Task: estimate the PBE0-D3(BJ) result for the gas-phase reaction SiBr4 → SiBr3 + Br.
Answer: Si-Br distance to the leaving ligand in the reactant 2.192 Å, total Wiberg-Mayer bond order to the leaving ligand 0.93, relaxed force constant of the bond that breaks 240 N/m, Bader charge on the leaving ligand in the reactant -0.67 e and electronic dissociation energy to unrelaxed fragments 373 kJ/mol